Calculations on LaZnSbO(100) [#129] (film 6.3 angstroms in thickness) with HSEsol (remark: doubtful: the step to a band edge, which was taken from another method's bands, may not hold here) yield a CBM depth below vacuum of 2.6 eV.
With PBE+D3(BJ), we obtain for an isolated sheet of Sb2Se3 [#62] (number of layers: 2) a CBM depth below vacuum of 4.2 eV. As measured, Sb2Se3 (Pnma) has an electron affinity of 4.15 eV.
Calculations on SnSiO4(010) [#65] (film 6.4 angstroms in thickness) with PBEsol yield a CBM depth below vacuum of 5.9 eV.
With LDA, we obtain for an isolated sheet of GeTiO3 a CBM depth below vacuum of 4.1 eV.
Calculations on an isolated sheet of MoSe2 with HSE06 yield a CBM depth below vacuum of 3.6 eV.
Calculations on AuAlTe2(11-20) [#156] (film 8.8 angstroms in thickness) with PBEsol yield a CBM depth below vacuum of 4.1 eV.
With LDA, we obtain for SnHfS3(010) [#62] (film 5.5 angstroms in thickness) a CBM depth below vacuum of 4.4 eV.
With HSE06@PBE, we obtain for an isolated sheet of Ge2SSe [#11] (number of layers: 2) a CBM depth below vacuum of 3.3 eV.